{"formula": "Na₆Mg₂C₄O₁₆S", "sg": "Fd3̄, No. 203", "xc": "G0W0 from r²SCAN", "calculated minimum direct band gap (G0W0+SOC) [eV]": 8.57, "calculated minimum direct gap minus fundamental gap from G0W0 with spin-orbit coupling [eV]": 0.00}
{"formula": "AlInS₃", "sg": "Cmc2₁, No. 36", "xc": "G0W0 from r²SCAN (with r²SCAN's spin-orbit coupling added)", "calculated minimum direct band gap (G0W0+SOC) [eV]": 3.48, "calculated minimum direct gap minus fundamental gap from G0W0 with spin-orbit coupling [eV]": 0.11}
{"formula": "CdBaO₂", "sg": "R3̄m, No. 166", "xc": "G0W0 from r²SCAN (with r²SCAN's spin-orbit coupling added)", "calculated minimum direct band gap (G0W0+SOC) [eV]": 4.49, "calculated minimum direct gap minus fundamental gap from G0W0 with spin-orbit coupling [eV]": 0.60}
{"formula": "Pb₂BaS₃", "sg": "C2/m, No. 12", "xc": "G0W0 from r²SCAN (with r²SCAN's spin-orbit coupling added)", "calculated minimum direct band gap (G0W0+SOC) [eV]": 1.71, "calculated minimum direct gap minus fundamental gap from G0W0 with spin-orbit coupling [eV]": 0.04}